With rev-vdW-DF2, we obtain for the reaction BOC(CH3)(CHC(CH3)(O))* → acac* + B* on Mo(110) (acac: acetylacetonate) (remark: this method missed its lab check) an activation barrier from the adsorbed reactant of 1.00 eV.
With optB88-vdW//rev-vdW-DF2, we obtain for the elementary step SiH₃Br* → SiH₃* + Br* on the Si termination of C54-TiSi₂(111) at 17.6 nm⁻² Si precoverage (simulation cell of 1.36 nm² in the surface plane) (remark: the same calculation in rev-vdW-DF2 missed its lab check on clean surfaces' barriers; the surface itself rearranges; the layer rearranges into a lower form than its reference; the layer has a lower arrangement that the search missed; counts from the reactant's rearranged layer; the search may have missed a lower arrangement of the layer) an activation barrier from the adsorbed reactant of 0.26 eV and a reverse activation barrier from the separately adsorbed products of 2.08 eV.